At the hybrid DFT (HSE06) level, Ti3RhPt2 (space group P4/mmm) (remark: doubtful: it includes the strain energy of another functional's geometry) shows an enthalpy of formation of -0.94 eV/atom.
At the r²SCAN+D3(BJ) level, AuNO2F6 (space group P2/m) shows an enthalpy of formation of -0.89 eV/atom.
At the hybrid DFT (HSE06) level, Nb4Ru2Mo3 (space group P-3m1) (remark: doubtful: it includes the strain energy of another functional's geometry) shows an enthalpy of formation of -0.25 eV/atom.
According to r²SCAN+rVV10, SrPd2Al3 (space group P6/mmm) has an enthalpy of formation of -0.70 eV/atom.
At the vdW-DF2 level, Ge3In2S6 (space group R3m) (remark: doubtful: it includes the strain energy of another functional's geometry) shows an enthalpy of formation of -0.43 eV/atom.
According to PET-OMAD-S (machine-learned potential), In3AlAs2Bi2 (space group Fmm2) has an enthalpy of formation of -0.05 eV/atom.
At the DFT-PBEsol level, La2YCuO6 (space group P2/m) shows an enthalpy of formation of -2.77 eV/atom.
At the DFT (r2SCAN) level, TaVMoRh (space group F-43m) shows an enthalpy of formation of -0.26 eV/atom.